Simulation summary

formula; symmetry; system; functional; remark; result
NiPtSb2; P-3m1; -; HSEsol; -; lowest ω_opt(Γ) (< 0 if imaginary) 89.82 cm⁻¹
orthorhombic BeZn3S2Se2; Cmm2, No. 35; -1% biaxial strain in the (001) plane; PBEsol; -; "lowest ω_opt(Γ) (< 0 if imaginary) 77.17 cm⁻¹; orientationally averaged electronic relative permittivity εr,∞ 6.463; long-wavelength index of refraction (isotropic average) 2.542"
cubic Zr2VMo; Fm-3m, No. 225; -; AM05+SOC; not the ground state; "density of states within about 0.2 eV of the Fermi energy 1.302 states/eV per atom; maximum local spin moment 1.959 μ_B; maximum absolute m_orb over all atomic sites 0.055 μ_B"
WNb2Mo5; I4/mmm; -; r2SCAN+SOC; -; V/N 16.2 Å3/atom